## VCuRb$_2$S$_4$ (Fddd)
r2SCAN+rVV10 results
magnetic moment per atom: 0.00 Bohr magnetons per atom

## AlCuSiTe$_4$ (I-4)
r2SCAN+rVV10 results
mass density: 5.24 g/cc
E$_{compound}$ − E$_{competing}$ phases: 21 meV atom⁻¹
crystal binding energy relative to isolated atoms: 3.49 eV per atom
experiment: AlCuSiTe4 (tetragonal): density = 4.86 g/cm³ (calculated from X-ray cell)

## Au$_4$Pt$_2$Ti$_{12}$C$_9$ (R-3m)
r²SCAN results
mass density: 9.18 g/cc
E$_{compound}$ − E$_{competing}$ phases: 35 meV atom⁻¹
crystal binding energy relative to isolated atoms: 6.40 eV per atom
N(E$_F$): 0.42 per eV per atom

## BiCsTe$_2$ (P6$_3$/mmc), (21-30)-oriented surface
r2SCAN+rVV10 results
surface formation energy: 0.36 J m⁻²

## Tl3In3SiS8 (Cc), carriers: holes
HSE06 with spin-orbit coupling where it matters, averaged at 300 K, over all directions results
average effective mass of holes with the HSE06 hybrid functional: 1.08 mₑ

## VMg$_6$O$_8$ (I4/mmm)
r2SCAN+U results
magnetic moment per atom: 0.00 Bohr magnetons per atom

## Sn$_{11}$RhGe$_3$SbO$_{32}$ (Fmm2)
r²SCAN results
bulk modulus B$_0$: 212 GPa

## TiRu3Ge2 (P-3m1)
revTPSS results
average volume per atom: 13.6 Å^3/atom

## Lu$_2$BaO$_4$ (Cmcm)
r²SCAN results
magnetic moment per atom: 0.00 Bohr magnetons per atom

## Dy6Ge2SiS14 (P3)
r²SCAN results
remark: 4f moments left out
magnetic moment per atom: 0.00 Bohr magnetons per atom

## Ti$_5$Si$_2$Te$_2$ (Cmce)
r²SCAN results
E$_{form}$: -0.78 eV per atom

## BeY$_3$BS$_7$ (P6$_3$)
r²SCAN results
bulk modulus B$_0$: 60 GPa